CH3C(O)N on Ni(111)
functional: rev-vdW-DF2
remark: this method missed its lab check
formation energy referenced to gas-phase CH4, NH3, H2O and H2: 1.94 eV